crystal, symmetry, functional, formation energy per atom [eV atom⁻¹], measured
Bi₂Cd₂Ga₂In₂Mn₃Te₈, Pmm2, r²SCAN+rVV10, -0.35, -
Ba₂O₆PtSi, Fddd, r²SCAN, -2.40, -
AlGaNi₂S₅, Pmc2₁, r²SCAN+rVV10, -0.78, -
Cl₂N₂S₃, P2₁, r²SCAN+rVV10, 0.16, -
Mn₃Ni₂Pa, Amm2, r²SCAN, -0.16, -
Au₂O₅Pt₂Zr, Pm, r²SCAN, -1.34, -
Al₅BiP₄, Pmm2, r²SCAN+rVV10, -0.54, -
BiGa₂O₅, Pmc2₁, r²SCAN+rVV10, -1.72, -
Al₃C, P3̄, r²SCAN, -0.04, -
tetragonal Mo5Si3, I4/mcm, r²SCAN, -0.40, "formation enthalpy = -67 kcal/mol (tetragonal T1, 298 K)"
CaMoO₃, Imma, r²SCAN+rVV10, -2.65, CaMoO3 (Pnma): formation enthalpy = -296 kcal/mol (298 K)
FeBSe3, C2/m, r²SCAN+rVV10, -0.18, -
Cr₂F₅NaO, Pmc2₁, r²SCAN+U, -2.84, -
NbRuIn2Sn3, P-421m, r²SCAN, -0.05, -
O₅WZn₂, P2₁/c, r²SCAN, -1.92, -
Pt3GeSe5, P21/m, r²SCAN+rVV10, -0.38, -